DFT results

α-quartz SiO2 (P3221), C on Si's site next to interstitial O, charge -1, spin 1/2, about C1 symmetry, nucleus: O with 1 C at 1.32 Å and 1 Si at 1.84 Å, part of the defect, 2.17 Å from the atom with the most spin | HSE06 (remark: this charge is never the stable one) | ¹⁷O A-tensor eigenvalue of smallest magnitude -4.21 MHz | ¹⁷O HFC principal value Aii (second largest in magnitude) -4.59 MHz | ¹⁷O A-tensor eigenvalue of largest magnitude -89.3 MHz | core-polarization contribution to the ¹⁷O isotropic hyperfine coupling constant 23.1 MHz